Calculated properties

When the reaction Mg-O + H2 → Mg-H + H-O of one molecule with one Mg-O bond in a-MgSiO3 (at one 2.03 Å bond picked as typical, with the attacked Mg bonded to 5 O, and the leaving O to 1 Si and 2 Mg at angles of 121° and 124° to the bond, at the transition state) is calculated with r2SCAN+rVV10 (remark: a learned potential made the glass; other bonds change too), the net Bader charge of the magnesium atom under attack is 1.66 e, the Bader charge q(O) of the leaving atom is -1.56 e, the net atomic charge of the molecule's attacking H from Bader analysis is -0.72 e and the net atomic charge of the transferred H from Bader analysis is 0.64 e.